Compound	Space group	Functional	Magnetic moment [μB per atom]	experiment
LiVF₆	Fm-3m	PBE	0.00	-
zirconium(IV) fluoride	I4/mmm	r²SCAN+rVV10	0.00	-
scandium(III) fluoride	I-4	r2SCAN	0.00	-
huntite-type YGa3(BO3)4	R32	r2SCAN	0.00	-
Th₂Co₁₅Zn₂	R-3m	r2SCAN	1.18	-
delafossite silver cobaltite	R-3m	r2SCAN	0.00	-
Ba₃MnO₄	Fm-3m	r2SCAN	0.12	-
tripotassium orthovanadate	P2₁/m	r2SCAN	0.00	-
strontium zincate	Pnma	r²SCANh	0.00	-
ZnMn₄Fe₂O₇	P-1	r²SCAN+U	0.00	-
SrCuSF	P4/nmm	r2SCAN	0.00	-
Mn₄Ta₂O₉	P-3c1	r²SCAN+U	0.00	-
LiTaNb2N4	Pnnm	r2SCAN	0.00	-
Cu₄Hf₃O₈	R-3m	r2SCAN	0.00	-
Mg₃Co₅B₂	Pbam	r2SCAN	0.00	-
rubidium hydroselenide	P4/nmm	r2SCAN	0.00	-
calcio-olivine (calcium orthosilicate)	-	r2SCAN	0.00	-
ScCl3	P63/m	r²SCAN+D4	0.00	-
Sr₃BiO₃Br₃	Pmm2	HSEsol	0.00	-
SnSb₃	P-4m2	r2SCAN	0.00	-
orthorhombic bismuth iron oxide	-	r²SCAN+U	0.00	BiFeO3 (perovskite): saturation moment per atom = 0.01 μB (in a saturating field, 5 K, weak ferromagnetism of canted antiferromagnet, epitaxial film, SQUID magnetometry)
CaThPd6	Fm-3m	r2SCAN	0.00	-
Ti₂MnFeCo₄	P4/mmm	r2SCAN	1.35	-
KGaSn₂S₆	P1	r2SCAN	0.00	-
LaMo6Se8	R-3	PBE	0.00	-
NaCaGaN₂	Ima2	r²SCAN+rVV10	0.00	-
aluminium arsenide	-	HSE06	0.00	-
1:2 ordered perovskite barium magnesium tantalum oxide	-	PBE	0.00	-
Ag₂PdBr₃Cl₃	P31m	r2SCAN	0.00	-
CoRh2O4	Fd-3m	r²SCAN+U	0.00	-
BaYAgTe₃	Cmcm	HSEsol	0.00	-
dipotassium hexabromoosmate	I4/mmm	r²SCAN+rVV10	0.00	-